Simulation summary

Formula & Space group & Case & Theory & Remark & Valence band maximum below the vacuum level [eV] & lab value \\
\hline
HfSiO4 & Cmmm & (010) surface, 16.4 Å film & rSCAN & - & 7.4 & - \\
ZrO$_2$ & - & (010)-oriented film, about 10 Å thick, with Se for the outermost O & r2SCAN & - & 6.8 & - \\
Ga$_2$AlN$_3$(11-20) slab & No. 156 & 6.3 Å film & PBEsol & - & 5.8 & - \\
SiP & - & nanosheet & revPBE & - & 5.7 & - \\
CdBe$_4$S$_3$Se$_2$(11-20) slab & No. 160 & 7.2 Å film & HSE06 & - & 6.6 & - \\
Ga$_2$S$_2$Te(100) slab & No. 109 & 14.5 Å film & r2SCAN+rVV10 & - & 5.6 & - \\
ordered AgAl$_{0.5}$Ga$_{0.5}$AsI(100) slab & No. 5 & 15.3 Å film & HSE06@PBE & - & 5.2 & - \\
Hf$_3$S$_5$Se & No. 8 & nanosheet, 2 layers & vdW-DF-cx & doubtful & 6.1 & - \\
ordered Mg$_{0.5}$Zn$_{0.5}$O(10-10) slab & No. 166 & 3.5 Å film & PBEsol & - & 5.5 & - \\
galena (PbS) & No. 225 & (001) face, 12.0 Å film & PBE & - & 4.5 & PbS (Fm-3m): ionisation energy = 5 eV (photoemission threshold) \\
AlS & - & Cd replacing Al in a sheet, 1 in 18 & LDA & doubtful & 6.0 & - \\
AlBN$_2$(11-20) slab & No. 160 & 11.4 Å film & PBEsol & doubtful: the cells may differ in a second way, such as a distortion that only some of them made, so their differences needn't come from the stated change & 5.2 & - \\